Relaxed structures from a DFT study of Zn on Ge's site at the perfect screw dislocation in Ge (Fd-3m)

They can include metastable forms and reference structures, such as a clean host or a free molecule. Learned potentials proposed many of the starting structures, and made any amorphous part.

The defect in the dipole's cell (Ge575Zn), relaxed in r2SCAN:
576
Lattice="21.2816 -19.7002 2.0054 20.7081 19.7002 -2.014 0 0 16.0607" pbc="T T T"
Ge 30.181 10.249 -1
Ge 27.847 9.473 -0.769
Ge 13.867 6.904 -0.658
Ge 13.871 9.364 -0.725
Ge 25.535 6.193 -0.552
Ge 16.188 10.207 -0.585
Ge 23.181 10.286 -0.565
Ge 16.185 12.671 -0.555
Ge 25.49 13.59 -0.607
Ge 18.559 6.14 -0.485
Ge 20.874 6.983 -0.473
Ge 20.862 9.444 -0.522
Ge 23.169 12.748 -0.516
Ge 18.5 13.511 -0.478
Ge 18.593 3.682 -0.336
Ge 18.474 15.971 -0.345
Ge 20.781 16.825 -0.32
Ge 20.713 19.281 -0.067
Ge 16.451 0.381 -0.029
Ge 40.802 0.407 -0.008
Ge 14.192 -0.472 0.051
Ge 5.835 0.472 0.081
Ge 30.039 0.551 0.305
Ge 25.744 -3.677 0.416
Ge 14.117 -2.937 0.375
Ge 5.711 2.921 0.369
Ge 35.985 3.614 0.357
Ge 33.637 2.772 0.494
Ge 28.059 -2.835 0.567
Ge 8.045 3.671 0.628
Ge 11.829 -6.295 0.748
Ge 11.837 -3.875 0.668
Ge 8.043 6.15 0.731
Ge 31.365 6.971 0.847
Ge 30.457 -6.972 0.871
Ge 10.357 9.42 1.01
Ge 31.358 9.428 0.963
Ge 9.475 -6.99 1.086
Ge 10.359 6.952 1.09
Ge 32.772 -6.169 1.226
Ge 29.015 6.267 1.226
Ge 12.695 10.193 1.235
Ge 32.767 -3.688 1.325
Ge 28.975 3.843 1.307
Ge 26.684 10.288 1.288
Ge 26.677 12.756 1.348
Ge 7.065 -2.773 1.437
Ge 12.756 2.8 1.406
Ge 15.053 6.109 1.399
Ge 17.364 9.403 1.439
Ge 24.356 9.471 1.426
Ge 15.008 13.488 1.437
Ge 22.049 6.169 1.544
Ge 17.374 6.943 1.494
Ge 24.366 7.01 1.464
Ge 19.682 10.245 1.484
Ge 19.669 12.704 1.524
Ge 21.984 13.547 1.515
Ge 4.75 -3.641 1.56
Ge 35.096 -2.928 1.571
Ge 26.702 2.915 1.618
Ge 15.075 3.646 1.554
Ge 10.756 -0.566 1.675
Ge 19.769 2.859 1.708
Ge 22.078 3.708 1.687
Ge 21.95 16.005 1.657
Ge 34.969 -0.467 1.86
Ge 26.634 0.451 1.929
Ge 17.544 -0.451 2.041
Ge 24.377 -0.403 2.007
Ge 2.287 0.441 1.98
Ge 12.973 0.371 1.967
Ge 19.847 0.405 1.99
Ge 37.289 0.381 1.965
Ge 6.973 -0.339 2.111
Ge 20.026 -16.838 2.261
Ge 22.334 -15.983 2.287
Ge 22.235 -3.701 2.308
Ge 17.598 -2.909 2.281
Ge 37.217 2.831 2.323
Ge 22.314 -13.525 2.427
Ge 19.953 -7.001 2.439
Ge 15.289 -3.753 2.385
Ge 24.541 -2.849 2.354
Ge 4.539 3.741 2.382
Ge 15.319 -13.613 2.547
Ge 17.641 -12.768 2.466
Ge 24.631 -12.685 2.507
Ge 17.643 -10.304 2.524
Ge 24.63 -10.225 2.543
Ge 19.961 -9.462 2.482
Ge 15.302 -6.211 2.523
Ge 22.267 -6.158 2.451
Ge 26.952 -6.926 2.623
Ge 10.626 -2.892 2.615
Ge 12.984 -9.499 2.731
Ge 26.947 -9.383 2.686
Ge 12.99 -7.047 2.743
Ge 29.305 -3.659 2.7
Ge 32.526 3.634 2.658
Ge 29.29 -6.131 2.818
Ge 9.201 3.009 2.762
Ge 32.529 6.108 2.799
Ge 30.089 0.588 2.938
Ge 9.103 0.599 3.046
Ge 30.177 10.271 3.021
Ge 33.977 -7.052 3.232
Ge 8.302 -6.13 3.164
Ge 30.182 2.999 3.24
Ge 11.549 6.115 3.17
Ge 8.315 -3.655 3.282
Ge 11.554 3.644 3.315
Ge 27.853 7.016 3.289
Ge 13.864 9.4 3.297
Ge 27.848 9.477 3.279
Ge 31.617 -2.893 3.359
Ge 13.874 6.933 3.364
Ge 16.19 10.215 3.428
Ge 23.177 10.278 3.448
Ge 25.486 13.578 3.395
Ge 18.551 6.133 3.528
Ge 25.53 6.199 3.472
Ge 20.868 6.977 3.539
Ge 20.858 9.437 3.49
Ge 16.18 12.677 3.457
Ge 23.166 12.738 3.495
Ge 18.495 13.519 3.537
Ge 36.275 -3.749 3.578
Ge 3.545 -2.836 3.627
Ge 16.269 2.82 3.622
Ge 25.539 3.741 3.613
Ge 38.583 -2.906 3.681
Ge 23.237 2.891 3.724
Ge 18.582 3.672 3.676
Ge 18.468 15.981 3.673
Ge 20.774 16.83 3.698
Ge 38.529 -0.445 3.92
Ge 27.969 -0.349 3.882
Ge 3.378 -0.392 3.977
Ge 21.007 -0.422 4.029
Ge 16.313 0.373 3.994
Ge 23.29 0.437 4.002
Ge 33.956 0.37 4.003
Ge 40.831 0.406 3.975
Ge 20.693 19.284 3.976
Ge 13.993 -0.487 4.101
Ge 5.636 0.46 4.062
Ge 23.514 -16.806 4.266
Ge 18.834 -16.024 4.295
Ge 18.764 -3.731 4.306
Ge 21.07 -2.877 4.284
Ge 31.743 -0.571 4.309
Ge 21.143 -12.72 4.444
Ge 18.788 -6.19 4.441
Ge 25.742 -3.646 4.427
Ge 14.114 -2.937 4.389
Ge 5.711 2.923 4.384
Ge 36.054 3.644 4.408
Ge 18.825 -13.565 4.451
Ge 25.804 -13.502 4.517
Ge 21.137 -10.259 4.491
Ge 16.475 -9.492 4.548
Ge 23.457 -9.418 4.535
Ge 16.474 -7.031 4.518
Ge 23.45 -6.956 4.484
Ge 28.057 -2.783 4.548
Ge 14.154 -12.798 4.61
Ge 25.77 -6.112 4.583
Ge 11.78 -3.687 4.645
Ge 33.739 2.795 4.57
Ge 28.126 -12.688 4.694
Ge 14.161 -10.339 4.689
Ge 28.126 -10.231 4.709
Ge 11.782 -6.167 4.749
Ge 7.99 3.86 4.683
Ge 7.999 6.279 4.762
Ge 30.464 -6.989 4.893
Ge 31.357 6.948 4.884
Ge 30.456 -9.449 4.966
Ge 10.363 9.427 5.027
Ge 31.355 9.415 4.964
Ge 9.466 -6.965 5.115
Ge 10.355 6.966 5.1
Ge 32.819 -6.298 5.227
Ge 32.827 -3.878 5.304
Ge 29.043 6.148 5.253
Ge 12.692 10.21 5.281
Ge 26.664 10.314 5.304
Ge 7.075 -2.816 5.419
Ge 29.043 3.668 5.369
Ge 15.052 6.093 5.412
Ge 24.348 9.472 5.444
Ge 26.659 12.771 5.369
Ge 12.766 2.762 5.453
Ge 17.373 6.939 5.511
Ge 24.356 7.012 5.482
Ge 17.364 9.403 5.453
Ge 19.684 10.244 5.497
Ge 19.673 12.707 5.535
Ge 15.015 13.481 5.462
Ge 21.99 13.552 5.527
Ge 4.756 -3.662 5.561
Ge 35.107 -2.94 5.59
Ge 26.712 2.918 5.625
Ge 15.084 3.625 5.574
Ge 22.04 6.172 5.559
Ge 9.071 0.551 5.688
Ge 19.758 2.86 5.723
Ge 22.063 3.714 5.704
Ge 21.958 16.013 5.667
Ge 35.181 -0.476 5.915
Ge 26.835 0.469 5.909
Ge 17.539 -0.455 6.007
Ge 6.854 -0.388 5.976
Ge 24.516 -0.391 6.015
Ge 2.285 0.438 6.046
Ge 19.823 0.404 5.979
Ge 37.439 0.376 5.991
Ge 12.856 0.327 6.13
Ge 20.03 -16.841 6.265
Ge 22.341 -15.991 6.293
Ge 22.248 -3.689 6.327
Ge 17.588 -2.911 6.287
Ge 37.273 2.821 6.344
Ge 22.322 -13.533 6.44
Ge 15.283 -3.76 6.403
Ge 24.56 -2.838 6.38
Ge 4.538 3.742 6.391
Ge 17.651 -12.757 6.486
Ge 24.638 -12.69 6.521
Ge 17.648 -10.296 6.542
Ge 19.965 -9.454 6.5
Ge 19.959 -6.994 6.459
Ge 15.3 -6.219 6.53
Ge 22.275 -6.149 6.469
Ge 15.331 -13.594 6.588
Ge 24.63 -10.232 6.557
Ge 26.948 -6.953 6.629
Ge 9.2 2.875 6.629
Ge 12.978 -9.501 6.717
Ge 26.956 -9.418 6.693
Ge 12.979 -7.039 6.705
Ge 29.269 -3.664 6.681
Ge 32.508 3.635 6.702
Ge 29.271 -6.135 6.823
Ge 10.628 -3.019 6.778
Ge 32.523 6.11 6.835
Ge 31.721 -0.616 6.949
Ge 30.177 10.248 7.032
Ge 10.725 -0.609 7.062
Ge 8.279 -6.124 7.192
Ge 31.621 -3.026 7.228
Ge 11.529 6.109 7.178
Ge 33.974 -7.032 7.299
Ge 8.276 -3.654 7.334
Ge 11.512 3.635 7.299
Ge 27.844 7.027 7.261
Ge 13.871 9.363 7.305
Ge 27.842 9.478 7.263
Ge 30.203 2.877 7.397
Ge 13.868 6.904 7.372
Ge 16.189 10.207 7.446
Ge 25.489 13.591 7.425
Ge 18.559 6.141 7.546
Ge 25.53 6.194 7.48
Ge 20.86 9.445 7.509
Ge 23.179 10.287 7.467
Ge 16.186 12.669 7.477
Ge 23.167 12.749 7.515
Ge 36.281 -3.764 7.591
Ge 3.565 -2.839 7.633
Ge 25.546 3.737 7.63
Ge 20.875 6.984 7.559
Ge 18.501 13.51 7.553
Ge 38.582 -2.909 7.709
Ge 16.286 2.828 7.65
Ge 23.237 2.892 7.729
Ge 18.593 3.682 7.699
Ge 18.474 15.97 7.688
Ge 20.78 16.824 7.711
Ge 33.855 0.322 7.867
Ge 38.532 -0.455 7.991
Ge 3.516 -0.39 8.001
Ge 20.986 -0.42 8.018
Ge 27.858 -0.389 8.042
Ge 16.451 0.381 8.002
Ge 23.288 0.434 7.968
Ge 40.812 0.405 8.019
Ge 20.713 19.28 7.968
Ge 14.191 -0.472 8.082
Ge 5.835 0.473 8.111
Ge 23.511 -16.804 8.288
Ge 18.867 -16.02 8.312
Ge 18.758 -3.725 8.317
Ge 21.064 -2.875 8.295
Ge 30.074 0.55 8.33
Ge 25.753 -3.665 8.446
Ge 14.116 -2.937 8.405
Ge 5.709 2.922 8.398
Ge 36.073 3.62 8.41
Ge 18.836 -13.562 8.467
Ge 25.806 -13.5 8.541
Ge 21.15 -12.719 8.455
Ge 21.141 -10.261 8.505
Ge 23.458 -9.419 8.548
Ge 16.466 -7.029 8.535
Ge 23.451 -6.96 8.5
Ge 18.781 -6.186 8.455
Ge 33.76 2.755 8.544
Ge 14.147 -12.779 8.641
Ge 16.471 -9.491 8.567
Ge 25.771 -6.126 8.595
Ge 28.071 -2.819 8.593
Ge 14.145 -10.309 8.706
Ge 11.837 -3.875 8.699
Ge 8.044 3.67 8.658
Ge 28.12 -12.666 8.76
Ge 28.124 -10.213 8.754
Ge 11.828 -6.296 8.777
Ge 8.043 6.149 8.761
Ge 30.46 -6.973 8.901
Ge 31.362 6.961 8.923
Ge 30.461 -9.44 8.981
Ge 10.357 9.419 9.04
Ge 31.363 9.426 8.989
Ge 9.474 -6.989 9.117
Ge 10.358 6.951 9.121
Ge 32.774 -6.171 9.257
Ge 29.006 6.276 9.259
Ge 12.695 10.192 9.266
Ge 26.684 10.287 9.323
Ge 32.774 -3.692 9.36
Ge 12.754 2.8 9.437
Ge 29.008 3.858 9.352
Ge 15.053 6.109 9.43
Ge 26.677 12.757 9.38
Ge 7.062 -2.771 9.468
Ge 17.373 6.943 9.526
Ge 24.37 7.011 9.5
Ge 17.364 9.404 9.471
Ge 24.356 9.471 9.458
Ge 19.681 10.245 9.515
Ge 15.009 13.484 9.472
Ge 21.983 13.548 9.547
Ge 4.748 -3.64 9.591
Ge 35.11 -2.949 9.599
Ge 26.725 2.92 9.64
Ge 15.073 3.646 9.586
Ge 22.051 6.169 9.576
Ge 19.669 12.704 9.557
Ge 10.754 -0.565 9.705
Ge 19.772 2.86 9.743
Ge 22.083 3.709 9.724
Ge 21.948 16.006 9.689
Ge 34.994 -0.508 9.889
Ge 24.385 -0.398 10.036
Ge 2.287 0.44 10.011
Ge 12.972 0.371 9.997
Ge 19.848 0.405 10.02
Ge 37.305 0.374 9.997
Ge 26.645 0.456 9.96
Ge 17.544 -0.45 10.071
Ge 6.97 -0.337 10.143
Ge 20.045 -16.839 10.287
Ge 22.347 -15.982 10.313
Ge 22.239 -3.698 10.337
Ge 17.598 -2.909 10.311
Ge 15.289 -3.753 10.415
Ge 24.545 -2.845 10.384
Ge 37.275 2.825 10.362
Ge 4.539 3.741 10.413
Ge 22.317 -13.524 10.458
Ge 17.652 -12.766 10.5
Ge 24.632 -12.684 10.536
Ge 19.964 -9.46 10.512
Ge 19.955 -7 10.47
Ge 22.269 -6.156 10.481
Ge 15.333 -13.61 10.597
Ge 17.646 -10.304 10.557
Ge 24.632 -10.224 10.573
Ge 15.302 -6.212 10.554
Ge 10.625 -2.892 10.644
Ge 26.949 -9.381 10.715
Ge 26.954 -6.923 10.652
Ge 29.312 -3.655 10.728
Ge 32.592 3.614 10.693
Ge 12.988 -9.499 10.767
Ge 12.99 -7.047 10.772
Ge 29.292 -6.128 10.845
Ge 9.198 3.008 10.793
Ge 32.551 6.091 10.856
Ge 30.108 0.6 10.974
Ge 9.101 0.598 11.076
Ge 30.182 10.269 11.051
Ge 8.301 -6.128 11.193
Ge 11.548 6.115 11.2
Ge 33.978 -7.054 11.264
Ge 8.314 -3.653 11.311
Ge 30.232 3.009 11.273
Ge 11.552 3.643 11.347
Ge 27.867 7.014 11.337
Ge 13.863 9.399 11.328
Ge 27.854 9.476 11.311
Ge 31.622 -2.888 11.387
Ge 13.872 6.932 11.395
Ge 25.486 13.578 11.427
Ge 25.541 6.198 11.506
Ge 20.858 9.437 11.521
Ge 16.189 10.215 11.462
Ge 23.177 10.277 11.48
Ge 16.179 12.676 11.492
Ge 23.167 12.738 11.526
Ge 36.275 -3.756 11.614
Ge 18.551 6.133 11.558
Ge 20.869 6.977 11.569
Ge 18.494 13.518 11.571
Ge 38.583 -2.91 11.716
Ge 3.544 -2.836 11.659
Ge 16.267 2.82 11.653
Ge 18.581 3.672 11.707
Ge 25.575 3.742 11.651
Ge 18.466 15.979 11.707
Ge 20.772 16.829 11.731
Ge 23.259 2.893 11.757
Ge 27.982 -0.342 11.913
Ge 38.527 -0.451 11.959
Ge 3.376 -0.391 12.01
Ge 16.313 0.373 12.024
Ge 23.298 0.439 12.032
Ge 33.984 0.38 11.991
Ge 40.828 0.404 12.011
Ge 20.688 19.283 12.01
Ge 13.992 -0.486 12.131
Ge 21.012 -0.419 12.059
Ge 5.634 0.461 12.094
Ge 23.515 -16.807 12.299
Ge 18.87 -16.027 12.324
Ge 18.767 -3.728 12.336
Ge 21.074 -2.875 12.314
Ge 31.772 -0.566 12.328
Ge 14.114 -2.936 12.419
Ge 5.707 2.923 12.417
Ge 36.055 3.624 12.401
Ge 18.83 -13.566 12.487
Ge 25.803 -13.503 12.547
Ge 21.145 -12.719 12.476
Ge 21.14 -10.258 12.522
Ge 16.478 -7.028 12.549
Ge 23.453 -6.954 12.514
Ge 18.791 -6.188 12.471
Ge 25.746 -3.643 12.457
Ge 16.479 -9.489 12.581
Ge 23.459 -9.416 12.565
Ge 25.772 -6.11 12.613
Ge 28.062 -2.78 12.576
Ge 33.766 2.762 12.63
Ge 14.165 -12.793 12.655
Ge 28.126 -12.688 12.724
Ge 14.166 -10.335 12.726
Ge 28.126 -10.231 12.739
Ge 11.78 -3.685 12.674
Ge 7.988 3.859 12.714
Ge 11.784 -6.165 12.779
Ge 7.998 6.279 12.792
Ge 30.462 -6.989 12.923
Ge 31.395 6.955 12.949
Ge 30.455 -9.449 12.995
Ge 31.364 9.419 12.993
Ge 9.469 -6.963 13.141
Ge 10.354 6.967 13.13
Ge 10.361 9.428 13.057
Ge 32.816 -6.299 13.256
Ge 32.825 -3.878 13.334
Ge 29.077 6.142 13.294
Ge 12.691 10.21 13.311
Ge 26.667 10.312 13.335
Ge 7.075 -2.816 13.449
Ge 29.134 3.663 13.448
Ge 15.052 6.093 13.443
Ge 26.661 12.769 13.398
Ge 12.765 2.762 13.484
Ge 17.372 6.937 13.541
Ge 24.359 7.01 13.513
Ge 17.364 9.401 13.485
Ge 24.351 9.47 13.474
Ge 19.684 10.243 13.528
Ge 15.01 13.486 13.495
Ge 4.755 -3.662 13.591
Ge 35.101 -2.937 13.623
Ge 15.083 3.624 13.604
Ge 22.043 6.172 13.588
Ge 19.673 12.705 13.567
Ge 21.991 13.551 13.558
Ge 9.071 0.55 13.719
Ge 26.765 2.921 13.667
Ge 22.07 3.714 13.73
Ge 21.959 16.012 13.698
Ge 19.762 2.86 13.75
Ge 35.164 -0.469 13.937
Ge 26.848 0.47 13.945
Ge 17.541 -0.453 14.036
Ge 6.854 -0.387 14.007
Ge 24.523 -0.388 14.044
Ge 19.825 0.405 14.007
Ge 37.423 0.382 14.023
Ge 2.282 0.437 14.08
Ge 12.856 0.327 14.161
Ge 20.036 -16.842 14.305
Ge 22.343 -15.994 14.33
Ge 17.59 -2.908 14.317
Ge 15.285 -3.756 14.432
Ge 22.251 -3.687 14.357
Ge 24.564 -2.837 14.41
Ge 37.247 2.829 14.367
Ge 4.535 3.741 14.427
Ge 22.321 -13.534 14.471
Ge 17.644 -12.76 14.518
Ge 19.967 -9.453 14.529
Ge 19.961 -6.993 14.489
Ge 22.277 -6.148 14.498
Ge 15.33 -13.61 14.632
Ge 24.637 -12.692 14.552
Ge 17.65 -10.297 14.574
Ge 24.629 -10.234 14.587
Ge 15.304 -6.214 14.56
Zn 32.498 3.618 14.582
Ge 26.955 -9.42 14.723
Ge 12.983 -7.032 14.735
Ge 26.946 -6.956 14.66
Ge 29.263 -3.669 14.713
Ge 9.199 2.875 14.66
Ge 12.983 -9.492 14.751
Ge 10.629 -3.02 14.808
Ge 29.268 -6.137 14.853
Ge 32.54 6.025 14.884
Ge 31.695 -0.615 14.976
Ge 10.726 -0.61 15.093
Ge 8.281 -6.126 15.221
Ge 11.528 6.109 15.208
Ge 33.971 -7.031 15.329
Ge 31.612 -3.026 15.253
Ge 11.512 3.635 15.329
Ge 27.851 7.021 15.291
Ge 8.277 -3.656 15.362
Ge 30.304 2.879 15.531
Ge 36.273 -3.753 15.625
Ge 38.577 -2.906 15.741
Ge 3.566 -2.84 15.664
Ge 16.286 2.828 15.679
Ge 25.556 3.735 15.654
Ge 23.242 2.892 15.754
Ge 33.819 0.339 15.882
Ge 38.519 -0.451 16.018
Ge 3.516 -0.391 16.031
Ge 20.987 -0.418 16.047
Ge 23.29 0.435 15.997
Ge 27.843 -0.415 16.079
Ge 23.508 -16.805 16.325
Ge 18.85 -16.022 16.347
Ge 18.761 -3.72 16.347
Ge 21.067 -2.872 16.324
Ge 18.831 -13.565 16.497
Ge 21.146 -12.722 16.486
Ge 21.138 -10.264 16.535
Ge 23.446 -6.967 16.531
Ge 18.786 -6.179 16.485
Ge 25.805 -13.501 16.572
Ge 16.478 -9.477 16.595
Ge 23.455 -9.424 16.579
Ge 16.472 -7.02 16.564
Ge 25.765 -6.135 16.626
Ge 14.113 -12.76 16.662
Ge 14.16 -10.299 16.735
Ge 28.12 -12.666 16.791
Ge 28.123 -10.213 16.785
Ge 30.46 -9.439 17.012
